{"compound": "monoclinic O₂Zr", "system": "Co replacing Zr, charge -2, spin 3/2, about C1 symmetry, nucleus: Co with 6 O at 2.06 to 2.32 Å, part of the defect and with the most spin", "method": "r²SCAN on HSE06 geometries", "remark": "transition-metal guests' couplings missed their lab check; the orbital term is left out, and may be large; in a test radical the isotropic part was over 25% off the all-electron value", "⁵⁹Co isotropic hyperfine parameter a [MHz]": -153, "⁵⁹Co anisotropic HFCC T (A∥ = a_iso + 2T) [MHz]": 14.5}